Simulation summary

When the neutral C interstitial in WPt12 (Im-3) (26 atoms per supercell) is calculated with r2SCAN, the D(E) averaged from about 0.4 eV below to about 0.4 eV above EF is 0.925 states/eV per atom.
We ran HSE06 on Hf3Nb6Al5Hg (Pmc21) (large pair separation) and found that its D(E) averaged from about 0.4 eV below to about 0.4 eV above EF is 0.567 states/eV per atom.
We ran EV93 on VCoPt14 (P4/mmm) and found that its D(E) averaged from about 0.4 eV below to about 0.4 eV above EF is 1.213 states/eV per atom, its near-EF spin polarization is -6.28 % and its highest spin moment of any atom is 2.157 μ_B.
We ran GFN1-xTB (tight binding) on the neutral O interstitial in Nb5S2 (I4/mmm) (35 atoms per supercell) and found that its D(E) averaged from about 0.4 eV below to about 0.4 eV above EF is 1.635 states/eV per atom.
We ran LDA on In substituting for Ga in Sc3GaO (P63/mmc) (1 in 6) and found that its D(E) averaged from about 0.4 eV below to about 0.4 eV above EF is 0.814 states/eV per atom.
When Fe on the Ru site in PdRuF6 (R-3) (site fraction 1/4) is calculated with PBEsol, the D(E) averaged from about 0.4 eV below to about 0.4 eV above EF is 0.541 states/eV per atom, the near-EF spin polarization is -45.76 %, the net spin magnetisation per cell is 4.001 μ_B and the highest spin moment of any atom is 3.740 μ_B.
When Fe5Sn (P-3m1) is calculated with AM05, the D(E) averaged from about 0.4 eV below to about 0.4 eV above EF is 0.785 states/eV per atom, the near-EF spin polarization is -22.49 % and the highest spin moment of any atom is 2.445 μ_B.
We ran HSE06 on Zr2Si (dizirconium silicide) (I4/mcm) and found that its D(E) averaged from about 0.4 eV below to about 0.4 eV above EF is 0.392 states/eV per atom.
We ran vdW-DF3-opt2 on In on the Al site (5-fold site) in LaAl3Si (I4mm) (site fraction 1/15) and found that its D(E) averaged from about 0.4 eV below to about 0.4 eV above EF is 0.457 states/eV per atom.
We ran HISS on Ge7Si3C4 (Cm) and found that its D(E) averaged from about 0.4 eV below to about 0.4 eV above EF is 0.089 states/eV per atom.
We ran r2SCAN on Al on the Ge site in CoNiGe4 (Fmmm) (site fraction 1/16) and found that its D(E) averaged from about 0.4 eV below to about 0.4 eV above EF is 0.363 states/eV per atom.
We ran LDA on Cd on the Al site in Ni7Al (Fm-3m) (site fraction 1/4) and found that its D(E) averaged from about 0.4 eV below to about 0.4 eV above EF is 1.394 states/eV per atom, its near-EF spin polarization is -32.98 %, its net spin magnetisation per cell is 10.38 μ_B and its highest spin moment of any atom is 0.413 μ_B.